Simulation summary

Calculations on Bi3SbS3Te3 (R3m) (+2% uniaxial strain along [1-100]) with PBE+D3(BJ) yield a volume per atom of 28.9 Å³/atom. With GW (G₀W₀@PBE), we obtain for K2NiF4-type Ca2SiO4 a calculated minimum vertical band gap of 7.365 eV. Calculations on tetragonal HfZrN2 (P4/nmm) with PBE yield a C33 of 542.1 GPa, a C44 of 118.2 GPa, a Poisson's ratio νH in the Hill approximation of 0.251, a speed of sound (longitudinal, polycrystalline) of 6.671 km/s, an isotropic aggregate VS of 3.847 km/s and an elastic Debye temperature θD of 556.3 K. Calculations on monoclinic Ni2Cu3 (C2/m) (+1.5% (100) biaxial strain, out-of-plane dimension fixed) with EAM (force field) yield an energy difference ΔE with respect to the unstrained lattice of 5.508 meV atom⁻¹ and an average in-plane normal stress (+ tensile, − compressive) of 4.896 GPa. With PBE+D3(BJ), we obtain for monoclinic HfZrCl8 (P2) (+1.5% equibiaxial strain in (001)) an a-axis length of 6.286 Å, a b-axis length of 7.505 Å, a cell length c of 6.305 Å, a crystallographic density Dx of 3.271 g/cc, an average nearest-neighbor distance of 2.389 Å and a distance from zirconium to the closest atom in its first coordination shell of 2.324 Å. Calculations on HfTiSi2 (P21/m) (-1.6% uniaxial strain along [001]) with MACE-MPA-0 (machine-learned potential) yield a volume per atom of 15.9 Å³/atom. With PBE, we obtain for Si3P4 (P63/m) a formation enthalpy of 0.07 eV per atom. With PBE, we obtain for CuInGeS4 (I-4) (-2.4% biaxial strain in the (001) plane) a volume per atom of 22.7 Å³/atom.